Simulation summary

bare Nb(100), recoil ejection of Nb from the surface, kick along the outward normal to the Nb atom, which has 9 Nb-Nb bonds to the surface and is outermost, 0.87 nm² cell at 0 K, one trajectory after a recoil of 7.7 eV
functional: r2SCAN molecular dynamics
sphere-integrated magnetic moment on the Nb after 14.4 fs: 1.61 Bohr magnetons
sphere-integrated magnetic moment on the Nb after 26.64 fs: 2.42 Bohr magnetons
sphere-integrated magnetic moment on the Nb after 43.04 fs: 2.86 Bohr magnetons
sphere-integrated magnetic moment on the Nb after 62.16 fs: 3.10 Bohr magnetons
sphere-integrated magnetic moment on the Nb after 80.99 fs: 3.24 Bohr magnetons
sphere-integrated magnetic moment on the Nb after 108.39 fs: 3.32 Bohr magnetons